Simulation summary

## GeSi$_5$N$_8$ in No. 6
PET-OMAD-S (machine-learned potential) results
mean atomic volume: 10.8 Å³ per atom

## SnSi$_5$C$_2$Ge$_4$ in No. 8, uniaxial strain ε = +1.6% along [100]
SCAN results
mean atomic volume: 18.3 Å³ per atom

## CuMn2O3 in I4/mmm
PBE results
mean atomic volume: 10.4 Å³ per atom

## Li$_2$GeWO$_6$ in No. 148, (10-10) plane strained biaxially by +1.2%
LDA results
mean atomic volume: 9.5 Å³ per atom

## HfTi$_3$N$_4$ in No. 12, (001) plane strained biaxially by +1.5%
r2SCAN results
mean atomic volume: 10.3 Å³ per atom

## TiNbGe2 in Pmm2
PET-OMat-S (machine-learned potential) results
remark: doubtful: it relaxed to a cell whose proportions differ from the given one's by over 8%
mean atomic volume: 16.7 Å³ per atom

## Pr4Ir7Ni3C4 in R-3m
PBE results
mean atomic volume: 14.9 Å³ per atom

## Li2ClI in R-3m, -3.6% biaxial strain in the (10-10) plane
PET-MAD-S 1.6 (machine-learned potential) results
mean atomic volume: 21.2 Å³ per atom